DFT results

Within PBEsol, V$_{\mathrm{P}}^{0}$ (site 5 of 6) in InGa$_3$B$_2$P$_6$ (space group P3m1) (cell size N$_{atoms}$ = 36) (remark: doubtful: the moment doesn't fit the electron count, so bands are partly filled on this k-mesh) is found to have a total spin magnetic moment of the cell of 0.621 μB and a maximum site-projected spin moment of 0.063 μB.
Within r2SCAN0, V$_{\mathrm{Cl}}^{0}$ in Li$_2$ClBr (space group P3m1) (cell size N$_{atoms}$ = 36) is found to have a calculated width of the largest electronic gap close to E$_F$ of 3.999 eV, a calculated electronic gap between occupied and empty levels of 2.176 eV, a total spin magnetic moment of the cell of 1 μB and a maximum site-projected spin moment of 0.013 μB.